Calculated properties

When AlZn4Ag (F-43m) is calculated with r²SCAN, the interband ε2 (0.5 eV) is 90, the interband ε2 (0.75 eV) is 94, the interband ε2 (1 eV) is 129, the interband ε2 (1.25 eV) is 52, the interband ε2 (1.5 eV) is 43 and the interband ε2 (2 eV) is 36.

We ran r²SCAN on AgY3N (Imma) and found that its interband ε2 (0.5 eV) is 20, its interband ε2 (0.75 eV) is 16, its interband ε2 (1 eV) is 16, its interband ε2 (1.25 eV) is 17, its interband ε2 (1.5 eV) is 12 and its interband ε2 (2 eV) is 9.7.

We ran r²SCAN on Ca3RhZn3 (C2/m) and found that its interband ε2 (3 eV) is 6.0 and its interband ε2 (5 eV) is 3.2.

When Zn9Cu2Zr (P6/mmm) is calculated with r²SCAN, the interband ε2 (3 eV) is 20 and the interband ε2 (5 eV) is 5.4.